Calculated properties

Cr2Mn2CuSe6 [R-3, No. 148] / r2SCAN meta-GGA / largest site-resolved magnetic moment 4.22 μ_B / saturation magnetisation μ_0M_s 0.81 T / magnitude of the spin polarization at the Fermi level 100 % / ferromagnetic stabilization energy relative to the lowest competing magnetic order 39 meV per magnetic atom
CrRb2Cl2F4 [I4/mmm, No. 139] / r2SCAN+U / heat of formation -2.52 eV per atom
NiHPO4·4H2O [P1, No. 1] / DFT (PBEsol) / atomic volume 7.9 Å³/atom
SrOs2B2 [Fddd] / r2SCAN meta-GGA / bulk modulus B_0 174 GPa
Be2Cu5I9 [P1, No. 1] / HSE06 hybrid DFT / calculated E_gap 3.57 eV
KSi [P-43n] / DD-r2SCANH / offset of the lowest direct gap above the band gap computed with DD-r²SCANH 0.00 eV
ZrHfSiO6 [C2/c, No. 15] / DFT (PBE) / calculated minimum vertical gap between the valence and conduction bands 4.47 eV
LiGaGe [P63mc] / derived from the RPA on formation and cohesion (on PBEsol's orbitals) / RPA formation energy per Li atom -0.91 eV